Simulation summary

monoclinic ZrO2 (space group P21/c, No. 14), Mg-F pair (Mg_Zr–F_O), charge 0, spin 1/2, on the O site with 3 Zr at a mean 2.09 Å, about C1 symmetry, nucleus: Zr with 7 O at 2.05 to 2.25 Å, 2.25 Å from the atom with the most spin by HSE (remark: this charge is never the stable one; the isotropic part lacks core polarization) => ⁹¹Zr dipolar hyperfine term T (A∥ = a_iso + 2T) 0.46 MHz
ordered Hf0.5Zr0.5O2 (space group Pc, No. 7), Y-Y pair (Y_Zr–Y_Hf), polar orthorhombic phase, Hf and Zr in alternate (001) planes, charge -1, spin 1/2, about C1 symmetry, nucleus: Zr with 7 O at 1.98 to 2.26 Å, 3.09 Å from the atom with the most spin by HSE (remark: this charge is never the stable one; the isotropic part lacks core polarization) => ⁹¹Zr dipolar hyperfine term T (A∥ = a_iso + 2T) -0.24 MHz
ZrSiO4 (space group I41/amd), Al on Si's site next to Al on Si's site, charge -1, spin 1/2, about Cs symmetry, nucleus: Zr with 8 O at 2.08 to 2.32 Å, 2.22 Å from the atom with the most spin by DD-PBE0 on HSE06 geometries (remark: this charge is never the stable one; the isotropic part lacks core polarization) => ⁹¹Zr dipolar hyperfine term T (A∥ = a_iso + 2T) 0.56 MHz